Calculated properties

elementary step Al(CH$_3$)$_3$Cl* + * → Al(CH$_3$)$_2$Cl* + CH$_3$* on Rh(100)
functional: RPBE//rev-vdW-DF2
remark: further bonds break past the saddle
activation energy (E$_a$) relative to the adsorbed reactant state: 0.19 eV

the reaction Ir(CH2CHCH2)(CO)3* → Ir(CH2CCH2)(CO)3* + H* on Ir(211) precovered with 7.7 CO per nm², 1.82 nm² cell
functional: optB88-vdW//rev-vdW-DF2
remark: the same calculation in rev-vdW-DF2 missed its lab check on clean surfaces' barriers; an adsorbed state may be short-lived; it may split as it lands
activation energy (E$_a$) relative to the adsorbed reactant state: 0.01 eV